DFT results

[GGA-PBEsol] Zn2Sn2PBi2Sb (P1): lattice constant a = 6.190 Å, lattice constant b = 6.231 Å, lattice constant c = 7.572 Å, density = 6.516 g/cm³, mean distance to the nearest neighbour = 2.525 Å, mean distance from Sn to its 4 nearest neighbours = 2.803 Å